Computed values

Si2N2O (Cmc21), O antisite on the N site paired with interstitial H (O_{N}–H_{i}), charge 0, C1 symmetry, local vibrational mode: the highest of 2, mainly a stretch of Si-H by DFT (r2SCAN) → harmonic vibrational wavenumber 2362 1/cm, wavenumber ν̃ in the harmonic approximation for ²H on the defect's H site 1697 1/cm, wavenumber ν̃ in the harmonic approximation (Si-30 replacing one Si-28 atom 1.46 Å away from the defect's H) 2360 1/cm